Calculated properties

r2SCAN meta-GGA run on Na2Li2B2O5 in Cmcm finished: magnetic moment = 0.0 μ_B/atom
G0W0@PBEsol run on Fe-Ni compound Fe3Ni2 in I4/mmm finished: PBEsol+G0W0 quasiparticle lifetime of electrons 2 eV above the Fermi level = 2.9 fs, electron IMFP at 2 eV from PBEsol-based G0W0 = 1.0 nm, electron IMFP at 5 eV from PBEsol-based G0W0 = 1.2 nm, hole lifetime at 2 eV (G0W0 on PBEsol) = 2.5 fs, hot-hole inelastic scattering length at 2 eV by G0W0 starting from PBEsol = 0.5 nm, majority-to-minority electron IMFP ratio λ↑/λ↓ at 2 eV from G₀W₀ with a PBEsol starting point = 20.6
r2SCAN meta-GGA run on lithium nickel iridium hydride (Li2Ni6IrH9) in P-31m finished: incompressibility = 156 GPa
r2SCAN meta-GGA run on YSc4O in Cmcm finished: G-modulus = 43 GPa, elastic modulus = 106 GPa
r2SCAN meta-GGA run on tantalum tin germanide (Ta5Sn2Ge) in I4/mcm finished: magnetic moment = 0.0 μ_B/atom
HSE06 hybrid DFT run on wurtzite LaN finished: computed band gap = 2.1 eV
r2SCAN+rVV10 run on potassium lead arsenide (KPbAs) in Pnma, (210) surface finished: E_surf = 0.4 J m-2
DFT (PBEsol) run on ScCoBC in P4/nmm finished: crystallographic density Dx = 5.09 g/cm3, energy relative to competing phases = 102 meV per atom, total density of states (TDOS) at EF = 0.61 per eV per atom
r2SCAN meta-GGA run on zinc manganese iron nitride (ZnMn4FeN6) in C2/m, (20-1) surface finished: E_surf = 0.9 J m-2
evGW0 run on MgGa2GeN4 in I-42m finished: computed band gap = 4.0 eV
r2SCAN+rVV10 run on NaBi3S5 in P-1 finished: atomic volume = 26 Å3/atom
Boltzmann equation in r2SCAN+U run on samarium vanadium oxide (Sm2VO5) in Pnma, temperature: 300 (remark: without scattering by spins) finished: r2SCAN+U direction-averaged lattice thermal conductivity κL at 300 K = 6.99 W/(m·K), lattice thermal conductivity along the least conductive direction at 300 K (BTE, r2SCAN+U) = 5.14 W/(m·K), κ_lat anisotropy ratio (max/min) at 300 K from BTE calculations using r2SCAN with a Hubbard U correction = 1.95
r2SCAN meta-GGA run on Ca-Cu-Au compound CaCu4Au in P-6m2, (10-10) surface finished: E_surf = 1.2 J m-2
HSE06 with spin-orbit coupling where it matters, at 300 K run on ruthenium beryllium silicide (RuBeSi) in I4mm finished: electron density-of-states effective mass (HSE06) = 1.40 m_e
r2SCAN+U run on cobalt vanadium oxide (CoVO4) in I41md finished: crystallographic density Dx = 5.22 g/cm3, energy relative to competing phases = 76 meV per atom
r2SCAN+rVV10, from the optical spectrum run on indium tin antimonide (InSn5Sb6) in P3m1 finished: ωp,intra = 3.93 eV
r2SCAN meta-GGA run on Re2Al in I4/mmm, (001) surface finished: workfunction = 4.2 eV
HSE06 hybrid DFT run on Be2B2O5 in Imm2 finished: computed band gap = 7.7 eV
HSE06 hybrid DFT run on Ba4PtP2 in I-42d finished: computed direct gap Eg^dir = 1.21 eV
r2SCAN meta-GGA run on lithium vanadium selenide (Li2V3Se4) in P-3m1 finished: crystallographic density Dx = 4.93 g/cm3, energy relative to competing phases = 52 meV per atom, cohesive energy of the solid = 4.16 eV per atom
the Boltzmann equation for a metal (r2SCAN, scaled by Ziman's formula, with PBEsol's spin-orbit correction) run on hafnium titanium nitride (HfTiN2) in R-3m finished: phonon-limited electrical resistivity at 77 K from the Ziman formula = 2.45 uOhm cm
r2SCAN meta-GGA run on Ta9Ir8AuGa2Si7 in I-4m2, temperature: 300 finished: average lattice thermal conductivity κL at 300 K without isotope scattering (Boltzmann transport equation, r2SCAN) = 26.15 W/(m·K), 4-phonon to total scattering rate ratio for heat-carrying modes (phonon BTE, r2SCAN, 300 K) = 3.3 %, κ-weighted median phonon MFP (r2SCAN, BTE, 300 K) = 120.8 nm
HSE06 hybrid DFT run on K2MgGeO4 in Pca21 finished: magnetic moment = 0.0 μ_B/atom
r2SCAN meta-GGA run on Li-Ag compound LiAg3 in I4/mmm finished: crystallographic density Dx = 8.28 g/cm3, energy relative to competing phases = -3 meV per atom, cohesive energy of the solid = 2.66 eV per atom, total density of states (TDOS) at EF = 0.27 per eV per atom
r2SCAN+U run on ScCr(BO3)2 (10-14) in R-3 finished: valence band maximum below the vacuum level = 6.6 eV
r2SCAN meta-GGA run on BeO in P42/mnm finished: κL along the highest-κ direction at 300 K (r2SCAN, BTE) = 300.39 W/(m·K)
r2SCAN meta-GGA run on Gd-Fe-Ni-Cu compound GdFeNiCu in R3m finished: atomic volume = 15 Å3/atom
r2SCAN meta-GGA run on delafossite CuScO2 in R-3m finished: magnetic moment = 0.0 μ_B/atom
r2SCAN meta-GGA run on Ti9Ge2N8 in P-3m1 finished: crystallographic density Dx = 5.66 g/cm3, energy relative to competing phases = 33 meV per atom, cohesive energy of the solid = 6.32 eV per atom, total density of states (TDOS) at EF = 0.38 per eV per atom
HSE06 hybrid DFT run on Be2Ge5N8 in Pmn21, temperature: 300 finished: c-axis lattice thermal conductivity at 300 K from the Boltzmann transport equation with HSE06 = 55.43 W/(m·K)
r2SCAN meta-GGA run on Pt-Zn compound PtZn4 in Cm finished: Fermi velocity (RMS average) = 8.11 10⁵ m/s, unscreened plasma frequency along a = 5.26 eV, ħω_p,b = 4.53 eV, plasma frequency for light polarized along c = 4.66 eV
r2SCAN meta-GGA run on Nb-W compound NbW3 in Fm-3m finished: lowest principal value of ρe-ph at 300 K from the r2SCAN functional = 4.67 uOhm cm, ratio of the largest to the smallest principal resistivity calculated with r2SCAN = 1.00, r2SCAN electron-phonon resistivity at 77 K in the Ziman approximation = 0.59 uOhm cm, phonon-limited temperature coefficient of resistivity α (r2SCAN, 300 K) = 0.373 % per K, Drude mean free time of electrons at 300 K from the r2SCAN functional = 19.9 fs, ħω_p (r²SCAN) = 7.25 eV